crystal  symmetry  method  result
CdNa₂S₂  Ibam, No. 72  GGA-PBEsol  volumetric mass density 3.184 g/cc; average nearest-neighbor distance 2.623 Å; unit-cell parameter a 6.864 Å; cell length b 10.77 Å; c 6.279 Å; average distance between Cd and its 4 nearest neighbours 2.553 Å
ZrSi2-type hafnium digermanide  -  r2SCAN+rVV10  density of states within about 0.2 eV of the Fermi energy 0.264 states/eV per atom
NbWGeSi₃  Pm, No. 6  GGA-PBEsol  average distance between Nb and its 10 nearest neighbours 2.688 Å
Ag₃Na₅Se₄  P4̄3m, No. 215  PET-MAD-S 1.6 (machine-learned potential)  volume 24 Å^3/atom